Computed values

| Compound | Symmetry | Theory | Remark | Result |
|---|---|---|---|---|
| cubic Na2 Rh1 | No. 225 | PET-OMat-S (machine-learned potential) | without LO-TO splitting | highest optical phonon frequency at Γ 161 1/cm |
| tetragonal Al2 In1 N4 Sc1 | No. 115 | GGA-PBEsol | - | hole conductivity effective mass (directional harmonic mean) 0.995 m_0; modulus of rigidity (Hill average) 67.58 GPa; isotropic Young's modulus in the Voigt–Reuss–Hill (VRH) scheme 178.8 GPa; C11 298.7 GPa; C12 64.52 GPa |
| CsYCdI6 | P312 | DFT-LDA | - | calculated band gap Eg 2.38 eV |
| rhombohedral In5 Ni6 Sn1 | No. 155 | GGA-PBEsol | - | formation energy per atom -0.09 eV atom⁻¹ |